DFT results

Compound, Symmetry, System, Functional, "Mean relative phonon linewidth at 300 K (BTE, HSE06) [%]", "Fractional contribution of the wave-like channel to κph at T = 300 K (BTE, HSE06 force constants) [%]"
CuHo5S4, I4/m, temperature: 300, Boltzmann equation in the hybrid HSE06, 0.42, 0.36
Bi2NiO6, P42/mnm, temperature: 300, Boltzmann equation in the hybrid HSE06, 1.24, 2.32
CrLaO6Sb, Cc, temperature: 300, Boltzmann equation in the hybrid HSE06, 1.96, 8.84
As2BaMn2O9, C2, temperature: 300, Boltzmann equation in the hybrid HSE06, 1.95, 7.42